| formula | symmetry | functional | result | experimental value |
|---|---|---|---|---|
| alpha-B₂O₃ | P3₁21 | hybrid DFT (HSE06) | ε_inf 2.64; optical refractive index 1.62; birefringence δ 0.019; sub-bandgap reflectance 0.056; electronic contribution to the polarizability 3.86 Å³ per formula unit | refractive index 1.648 (hexagonal, at 589 nm, only one index listed), size of the birefringence 0.033 (hexagonal) |
| MnSc₂SnO₆ | R3 | hybrid DFT (HSE06) | ε_inf 4.02; optical refractive index 2.01; birefringence δ 0.049; sub-bandgap reflectance 0.112; electronic contribution to the polarizability 14.2 Å³ per formula unit | - |
| RbZnP₃O₉ | R32 | hybrid DFT (HSE06) | ε_inf 2.22; optical refractive index 1.49; birefringence δ 0.014; sub-bandgap reflectance 0.039; electronic contribution to the polarizability 15.4 Å³ per formula unit | - |
| AgMnV₂O₇ | C2 | r2SCAN+U and HSE06 | ε_inf 4.85; ionic dielectric constant 11.0; optical refractive index 2.20; birefringence δ 0.299; sub-bandgap reflectance 0.141; electronic contribution to the polarizability 19.2 Å³ per formula unit | - |
| C₁₂H₁₂DyNaO₁₂ | C222₁ | hybrid DFT (HSE06) | ε_inf 2.53; optical refractive index 1.59; birefringence δ 0.180; sub-bandgap reflectance 0.052; electronic contribution to the polarizability 30.6 Å³ per formula unit | - |
| Er₂Mn₂O₇ pyrochlore | - | r2SCAN+U and HSE06 | ε_inf 6.12; ionic dielectric constant 13.2; optical refractive index 2.47; birefringence δ 0.000; sub-bandgap reflectance 0.180; electronic contribution to the polarizability 18.0 Å³ per formula unit | - |
| Sr₂CeO₄ | Pbam | DFT (r2SCAN) | ε_inf 4.08; ionic dielectric constant 11.1; optical refractive index 2.02; birefringence δ 0.113; sub-bandgap reflectance 0.114; electronic contribution to the polarizability 13.8 Å³ per formula unit | - |
| AgAlSiO₄ | I4̄ | hybrid DFT (HSE06) | ε_inf 2.72; optical refractive index 1.65; birefringence δ 0.005; sub-bandgap reflectance 0.060; electronic contribution to the polarizability 8.25 Å³ per formula unit | - |
| BaGd₂ZnO₅ | Pnma | hybrid DFT (HSE06) | ε_inf 4.10; optical refractive index 2.03; birefringence δ 0.022; sub-bandgap reflectance 0.115; electronic contribution to the polarizability 15.6 Å³ per formula unit | - |
| BaYCuTe₂S | Cmcm | r2SCAN and r2SCAN+rVV10 | ε_inf 7.82; ionic dielectric constant 6.66; optical refractive index 2.80; birefringence δ 0.115; sub-bandgap reflectance 0.224; electronic contribution to the polarizability 27.4 Å³ per formula unit | - |
| BaSi(PO4)2 | C2/m | hybrid DFT (HSE06) | ε_inf 2.67; optical refractive index 1.63; birefringence δ 0.026; sub-bandgap reflectance 0.058; electronic contribution to the polarizability 12.8 Å³ per formula unit | - |
| Ge2OF2 | C2/m | hybrid DFT (HSE06) | ε_inf 3.57; optical refractive index 1.89; birefringence δ 0.094; sub-bandgap reflectance 0.095; electronic contribution to the polarizability 8.69 Å³ per formula unit | - |